Formula; System; Theory; Remark; Isotropic ¹³⁹La hyperfine coupling a [MHz]; Axial ¹³⁹La hyperfine coupling b (A∥ = a + 2b) [MHz]
hexagonal lanthanum oxide; Ge-O pair (Ge_{La}–O_{i}), charge +2, spin 1/2, about C1 symmetry, nucleus: La with 7 O at 2.34 to 2.81 Å, 4.78 Å from the atom with the most spin; DFT-HSE06; the isotropic part lacks core polarization; 6.92; 1.38